DFT results

* NaCoPaO4 (space group Imma): r2SCAN+U electron DOS effective mass 15 mₑ, conduction band effective density of states N$_c$ at 300 K 1.4e+21 per cm³, separation between the lowest conduction band and the next one of the same spin 0.00 eV, effective mass of a hole (m*$_h$) 5.5 mₑ, valence-band density-of-states effective mass 5.1 mₑ, valence band effective density of states N$_v$ at 300 K 2.9e+20 per cm³